Calculated properties

KBaAs [P-62m] | MS2 | calculated min. direct gap 0.832 eV
MgCu₂Cl₄ [No. 39], under 1 GPa pressure | DFT (PBEsol) | electron effective mass 0.34 m_0
Zn₂HgSeTe₂ [No. 156] | DFT (PBEsol) | mean atomic volume 28 Å³/atom
MoMgN₂ [No. 194], uniaxial [11-20] strain of +1% | HSE06 hybrid DFT | calculated min. direct gap 2.366 eV | hole conductivity effective mass (directional harmonic mean) 0.408 m_0 | strain energy Es 1.532 meV atom⁻¹ | uniaxial normal stress (compression negative) 5.290 GPa
Ag3P11 [Cm], at 4.5 GPa | DFT-LDA | electron effective mass 0.45 m_0
PtCr₃N [No. 115] | MACE-MPA-0 (machine-learned potential) (remark: doubtful) | formation energy per atom -0.4 eV per atom
Cu₄PdSr [No. 187], (0001)-plane biaxial strain: -0.75% | HSE06 hybrid DFT | density of electronic states g(E) within roughly 0.2 eV on either side of the Fermi level 0.227 states/eV per atom
Ga₂SSe₂ [No. 71] | SCAN | density of electronic states g(E) within roughly 0.2 eV on either side of the Fermi level 0.280 states/eV per atom
GaTi₂C [No. 160], uniaxial [1-100] strain of +1% | SevenNet-0 (machine-learned potential) | strain energy Es 0.788 meV atom⁻¹ | uniaxial normal stress (compression negative) 1.828 GPa
Co3CuAl2 [P3m1], at 4.5 GPa | r2SCAN meta-GGA | net magnetization 0.8 Bohr magnetons per atom
Ta3W2CN4 [P3m1] | DFT (PBEsol) | C33 821.4 GPa | C44 218.2 GPa | VRH Poisson's ratio 0.238 | longitudinal wave speed cL in a polycrystal 6.683 km s⁻¹ | isotropic aggregate VS 3.916 km s⁻¹ | Debye temperature from elastic constants 591.0 K
Pt₂Nb₂S₇Te [No. 6] | r2SCAN meta-GGA (remark: doubtful: it includes the strain energy of another functional's geometry) | formation energy per atom -0.7 eV per atom
Al₃RuCo₄ [No. 99] | DFT (PBEsol) | density ρ 7.247 g/cm^3 | average nearest-neighbor distance 2.422 angstrom | unit-cell edge length a 2.953 angstrom | unit-cell parameter c 10.98 angstrom | mean distance d_avg of the 9 nearest atoms from the Ru site 2.543 angstrom
Tl3AsS3 [R3m], +0.8% biaxial strain in the (0001) plane | vdW-DF-cx | strain energy Es 0.401 meV atom⁻¹ | mean in-plane stress σ∥ (positive = tensile) 0.297 GPa
CoVGe [No. 131] | N12-SX | calculated electronic band gap 0.5 eV
AmOBr, sheet | TM (remark: doubtful) | electron work function 5.1 eV
AuNa₄I₅ [No. 166] | r2SCAN meta-GGA | formation energy per atom -1.2 eV per atom
Sn₂S₂SeTe [No. 11] | PET-OMat-S (machine-learned potential) (remark: doubtful: it relaxed to a cell whose proportions differ from the given one's by over 8%; without LO-TO splitting) | top zone-centre optical mode 291 cm^-1
AlCuZr [No. 74] | HSE06 hybrid DFT | mean atomic volume 16 Å³/atom
AgF₂H [No. 166], (0001)-plane biaxial strain: -1% | HSE06 hybrid DFT | calculated min. direct gap 3.510 eV
Tl₂CaSe₂O₈ [No. 166] | SevenNet-0 (machine-learned potential) (remark: without LO-TO splitting) | top zone-centre optical mode 858 cm^-1
BiSbTe₂O₇ [No. 12] | HSE06 hybrid DFT | calculated electronic band gap 3.7 eV
WNbCr₂N₄ [No. 156] | PET-OMat-S (machine-learned potential) | bulk modulus K 226 GPa
Ta3NbW2C3 [P3m1], P3m1 order with 0% unlike pairs | r2SCAN meta-GGA | calculated electronic band gap 0.0 eV